Calculated properties

HSE06 run on lanthanum manganese carbide (La11Mn3C18) (#148), (01-12) surface plane, outermost layer LaC (out of La2C3), subsurface LaC, C, LaC2 (out of La2C3) and C, from the bulk band edges finished: electron affinity = 2.0 eV
r2SCAN+U run on lithium chromium pyrophosphate (LiCrP2O7) (#4), (100) surface plane, outermost layer O, subsurface O, from the bulk band edges finished: electron affinity = 5.0 eV
r2SCAN run on wurtzite-stannite Cu2HgGeS4 (Pmn21), (120) surface, ending in Ge over CuS, from the bulk band edges finished: electron affinity = 4.9 eV
HSE06 run on zirconium triselenide (ZrSe3) (#11), (100) surface plane, outermost layer Se, subsurface Se and Zr, from the bulk band edges finished: electron affinity = 4.4 eV
HSE06 run on YScN2 (R-3m), (10-17) surface, ending in half a plane of Y over N, from the bulk band edges finished: electron affinity = 2.0 eV
r2SCAN run on double perovskite MgLa2GeO6 (10-11) surface, outermost layer half a plane of Mg, subsurface O, from the bulk band edges finished: electron affinity = -0.7 eV
r2SCAN run on Cu4In3AlSe8 (P1), (001) surface, ending in Se over In and Se, from the bulk band edges finished: electron affinity = 4.9 eV
HSE06 run on zirconium niobium oxide (ZrNbO4) (#12), (100) surface plane, outermost layer O, subsurface Nb, O and O, from the bulk band edges finished: electron affinity = 3.8 eV
r2SCAN+rVV10 run on rock-salt BaTe (Fm-3m), (110) surface, ending in half a plane of BaTe over BaTe, from the bulk band edges finished: electron affinity = 2.7 eV [measured: BaTe (cubic, Fm-3m): electron affinity 1.43 eV (298 K)]
HSE06 run on La3Ba2Si3O12F (10-11) surface (#176), outermost layer half a plane of O, subsurface half a plane of La, O, half a plane of O and Si, from the bulk band edges finished: electron affinity = -0.3 eV
r2SCAN run on strontium trisulfide (SrS3) (#113), (101) surface plane, outermost layer S, subsurface Sr, from the bulk band edges finished: electron affinity = 3.1 eV
HSE06 run on Ba4ZrO6 (R-3c), (10-11) surface, ending in Ba over O, from the bulk band edges finished: electron affinity = 0.0 eV
HSE06 run on sulvanite Cu3VS4 (P-43m), (100) surface, ending in half a plane of Cu over 2 S, from the bulk band edges finished: electron affinity = 3.0 eV
r2SCAN run on aluminum chromium selenide (AlCr5Se8) (#216), (111) surface plane, outermost layer half a plane of Cr, subsurface Cr and 4 Se, from the bulk band edges finished: electron affinity = 4.6 eV
HSE06 run on kappa-aluminium fluoride (110) surface, outermost layer 2 F (out of 3 F), subsurface F (out of 3 F) and Al2F2, from the bulk band edges finished: electron affinity = 4.3 eV
r2SCAN run on ordered Ba0.25Sr0.75O (010) surface (#65), outermost layer BaSrO2, subsurface Sr2O2, from the bulk band edges finished: electron affinity = 0.1 eV